PET-OMAD-S (machine-learned potential) run on KSrSb (P63/mmc, hexagonal) finished: C44 = 19.27 GPa, Voigt-Reuss-Hill Poisson ratio ν_VRH = 0.229, polycrystalline longitudinal sound velocity = 3.473 km s⁻¹, polycrystalline transverse sound velocity = 2.060 km s⁻¹, elastic-constant Debye temperature T_D = 209.9 K
DFT (PBEsol) run on MgCd2Zn3O6 (P3m1, trigonal) finished: C44 = 22.25 GPa, Voigt-Reuss-Hill Poisson ratio ν_VRH = 0.390, polycrystalline longitudinal sound velocity = 5.290 km s⁻¹, polycrystalline transverse sound velocity = 2.248 km s⁻¹, elastic-constant Debye temperature T_D = 320.7 K
MACE-MPA-0 (machine-learned potential) run on LaNiSn2Ge (I4mm, tetragonal) finished: C44 = 19.69 GPa, Voigt-Reuss-Hill Poisson ratio ν_VRH = 0.338, polycrystalline longitudinal sound velocity = 3.707 km s⁻¹, polycrystalline transverse sound velocity = 1.833 km s⁻¹, elastic-constant Debye temperature T_D = 216.7 K
rev-vdW-DF2 run on Ba2Sb (Fm-3m) finished: C44 = 6.02 GPa, Voigt-Reuss-Hill Poisson ratio ν_VRH = 0.352, polycrystalline longitudinal sound velocity = 2.791 km s⁻¹, polycrystalline transverse sound velocity = 1.333 km s⁻¹, elastic-constant Debye temperature T_D = 124.9 K